DFT results

Compound; Symmetry; Case; Functional; Remark; Result
alpha-quartz GeO2; P3121; vacancy of O, net spin 1 μB at charge +1 and 0 μB at charge 0, in a metastable form at charge +1; HSE06 + one-dimensional multiphonon theory; "one charge is never the lowest (negative U); from an extrapolated curve; other routes probably dominate; such values missed their lab check badly, and real capture can be far faster"; "direct nonradiative multiphonon electron capture cross section at room temperature, initial charge state +1 9.3e-22 cm²; direct nonradiative multiphonon electron capture cross section at T = 150 K, initial charge state +1 2.6e-24 cm²; direct nonradiative multiphonon electron capture cross section at T = 450 K, initial charge state +1 6.5e-20 cm²; electron capture coefficient Cn at room temperature by direct multiphonon capture, initial charge state +1 1.7e-14 cm³/s; Ea of the electron capture cross section around 300 K, defect initially in charge state +1 0.26 eV"
dinickel silicide (Ni₂Si); Pnma; brittle cleavage parallel to the (001) crystallographic plane, Co₂Si-type cell with c > a > b, cleaved at a 0.63 Å layer spacing, leaving Ni atoms topmost on each face; r²SCAN; -; "rigid decohesion energy at an opening of 1.05 Å 2.684 J m⁻²; rigid decohesion energy at an opening of 1.4 Å 3.389 J m⁻²; rigid decohesion energy at an opening of 1.9 Å 4.011 J m⁻²; rigid decohesion energy at an opening of 2.6 Å 4.423 J m⁻²; rigid decohesion energy at an opening of 3.6 Å 4.638 J m⁻²; unrelaxed W_sep at large separation 4.724 J m⁻²"
adlayer of atomic N on Al/Cu-terminated θ-CuAl₂(101); -; periodic surface cell of 1.41 square nanometres; r²SCAN+rVV10//rev-vdW-DF2; "not checked against measurements; the surface itself rearranges"; "integral formation energy per adsorbate at 0.7 nm⁻², referred to gaseous N₂ -1.30 eV; integral formation energy per adsorbate at 4.3 nm⁻², referred to gaseous N₂ -1.20 eV; integral formation energy per adsorbate at 6.4 nm⁻², referred to gaseous N₂ -1.19 eV"
Cl/Si₀.₅Ge₀.₅(100)-(2×1) at a coverage of 1 Cl per dimer atom; -; one impact of a neutral 35 eV Ar atom, perpendicular incidence, target point 0.1 Å from the highest Si, line 0.64 Å from Cl lying 1.9 Å above the top and 0.10 Å from Si lying at the top, substrate at 0 K; PBEsol on r²SCAN geometries; "not checked against measurements; the slab is thin for this impact; one trajectory, not a mean"; total-energy difference, final state (relaxed slab, departed species at rest) minus initial state (undisturbed slab, free projectile) 4.50 eV
amorphous Ga-Zn oxide (Ga:Zn = 1:2); -; "O atom (bonded to 2 Ga and 2 Zn; to 2 Ga and 1 Zn without the defect; 3.67 Å from the defect) at interstitial H (charge -1; as H on metal; nearest metals Ga at 1.7 Å, Zn at 1.7 Å, Ga at 2.6 Å, Zn at 2.9 Å and Zn at 3.3 Å)"; HSE06 on r²SCAN geometries; "such values missed their lab check; a learned potential made the glass; usually not the lowest form at this charge"; ¹⁷O quadrupolar coupling constant C_Q -2.80 MHz
substitutional Cl at the O site in a-InGaZnO with In:Ga:Zn = 1:3:6; -; O site with bonds to Ga (1.82, 1.83 Å) and Zn (1.98 Å) before defect formation, εF at the CBM, μ = ½E(Cl₂) and ½E(O₂); r²SCAN; "a learned potential made the glass; not checked against measurements; one site in one model; includes a lasting rearrangement of the glass"; charged-state formation energy (q = +1) 2.40 eV
the reaction Si2Cl6* → 2 SiCl3* on Si-terminated NiSi2(111) precovered with 15.6 Ni per nm²; -; 1.15 nm² cell; harmonic transition-state theory on RPBE//rev-vdW-DF2; "only an estimate, as no saddle converged; further bonds break past the saddle"; "log10 of the reverse rate coefficient in s⁻¹ per surface site at 300 °C, for unit coverages of the reacting species -5.4; log₁₀ of the surface reaction probability per collision from the gas phase at 300 °C -9.3"
monoclinic hafnium dioxide; P2₁/c; calcium–vacancy defect pair (Ca_Hf–V_O), charge-state-specific ground-state geometry; HSE; "its two charges lie on unlike sites or axes; not checked against measurements"; "charge-state transition level (−/2−) referenced to the VBM 4.94 eV; linear pressure coefficient of ε(-1/-2) − E_VBM 4 meV/GPa; ∂(E_CBM − ε(-1/-2))/∂P -4 meV/GPa"